According to PET-OMAD-S (machine-learned potential), Ta4Nb3 in R-3m, #166 has a softest optical mode frequency at q = 0 (negative if unstable) of 65.93 1/cm.
At the PET-MAD-S 1.6 (machine-learned potential) level, NbCu2 in P6/mmm, #191 shows a softest optical mode frequency at q = 0 (negative if unstable) of 93.20 1/cm.
At the DFT (PBEsol) level, Pb6Se5Te in C2/m, #12 shows a softest optical mode frequency at q = 0 (negative if unstable) of 30.67 1/cm.
According to DFT (PBEsol), FeIr5In4 in P4/mmm, #123 has a softest optical mode frequency at q = 0 (negative if unstable) of 42.41 1/cm.
According to DFT (PBEsol), RuCo2Ag in P3m1, #156 has a softest optical mode frequency at q = 0 (negative if unstable) of 68.53 1/cm.
According to DFT (PBEsol), PdNiCu4 in P4/mmm, #123 has a softest optical mode frequency at q = 0 (negative if unstable) of 97.38 1/cm.
According to DFT (PBEsol), ZrTi2Mn in P4/mmm, #123 has a softest optical mode frequency at q = 0 (negative if unstable) of 113.7 1/cm.
According to r2SCAN meta-GGA, Ir2CoAl in P3m1, #156 (remark: doubtful) has a softest optical mode frequency at q = 0 (negative if unstable) of 77.42 1/cm.
According to MACE-MPA-0 (machine-learned potential), YCuO3 in Pbcm, #57 has a softest optical mode frequency at q = 0 (negative if unstable) of 76.63 1/cm.
At the PET-OMat-S (machine-learned potential) level, Ta5Mo in C2/m, #12 shows a softest optical mode frequency at q = 0 (negative if unstable) of 98.61 1/cm.
At the PET-OMat-S (machine-learned potential) level, BaRh2GeP in I4mm shows a softest optical mode frequency at q = 0 (negative if unstable) of 73.49 1/cm.
At the PET-OMat-S (machine-learned potential) level, AuAg4 in I4/mmm, #139 shows a softest optical mode frequency at q = 0 (negative if unstable) of 50.72 1/cm.
According to DFT (PBEsol), Sr2Pt3Zn6 in P-62m, #189 has a softest optical mode frequency at q = 0 (negative if unstable) of 60.63 1/cm.
At the DFT (PBEsol) level, Ru2IrO6 in P-3m1 shows a softest optical mode frequency at q = 0 (negative if unstable) of 158.1 1/cm.
According to SevenNet-0 (machine-learned potential), Au2In6Sn in P-3m1, #164 has a softest optical mode frequency at q = 0 (negative if unstable) of 17.90 1/cm.
According to DFT (PBEsol), LuScO3 in P63/mmc has a softest optical mode frequency at q = 0 (negative if unstable) of 64.87 1/cm, a direction-averaged optical dielectric constant of 4.382, an orientationally averaged refractive index in the long-wavelength limit of 2.093 and a birefringence Δn (ne − no) of 0.009.
At the DFT (PBEsol) level, MgSc2Pd3 in P4/mmm, #123 shows a softest optical mode frequency at q = 0 (negative if unstable) of 84.31 1/cm.
At the DFT (PBEsol) level, ScRhAu2 in I-4m2, #119 shows a softest optical mode frequency at q = 0 (negative if unstable) of 108.9 1/cm.
At the SevenNet-0 (machine-learned potential) level, AgBi2F8 in C2/m shows a softest optical mode frequency at q = 0 (negative if unstable) of 31.63 1/cm.
At the PET-OMat-S (machine-learned potential) level, MgRhZn in I4/mmm, #139 shows a softest optical mode frequency at q = 0 (negative if unstable) of 103.8 1/cm.
According to EAM (force field), FePd6Au5 in Cmmm has a softest optical mode frequency at q = 0 (negative if unstable) of 68.94 1/cm.
According to DFT (PBEsol), TiNi2 in P63/mmc has a softest optical mode frequency at q = 0 (negative if unstable) of -44.64 1/cm.
At the MEAM (force field) level, MoPt4 in I4/m, #87 shows a softest optical mode frequency at q = 0 (negative if unstable) of 106.6 1/cm.
According to DFT (PBEsol), ordered In0.4Ga0.6As0.2Sb0.8 in Imm2, #44 has a softest optical mode frequency at q = 0 (negative if unstable) of 35.29 1/cm.
At the DFT (PBEsol) level, La6RhCo2 in P-31m, #162 shows a softest optical mode frequency at q = 0 (negative if unstable) of 40.66 1/cm.
At the DFT (PBEsol) level, Zr4PtCu in I422, #97 shows a softest optical mode frequency at q = 0 (negative if unstable) of 105.0 1/cm.
According to DFT (PBEsol), Cu2HgGeSe2Te2 in Fmm2, #42 has a softest optical mode frequency at q = 0 (negative if unstable) of 30.87 1/cm.
At the DFT (PBEsol) level, CoPtCu in I4mm, #107 shows a softest optical mode frequency at q = 0 (negative if unstable) of 141.7 1/cm.
According to PET-OMat-S (machine-learned potential), CoPdNi3 in Cm, #8 has a softest optical mode frequency at q = 0 (negative if unstable) of 132.0 1/cm.
According to SevenNet-l3i5 (machine-learned potential), ZrPtZn2 in F-43m has a softest optical mode frequency at q = 0 (negative if unstable) of 55.34 1/cm.
At the PET-MAD-S 1.6 (machine-learned potential) level, V2MoSi in Ama2, #40 shows a softest optical mode frequency at q = 0 (negative if unstable) of 188.7 1/cm.
According to DFT (PBEsol), Sc5Rh4Sn in P4/mmm, #123 has a softest optical mode frequency at q = 0 (negative if unstable) of 46.03 1/cm.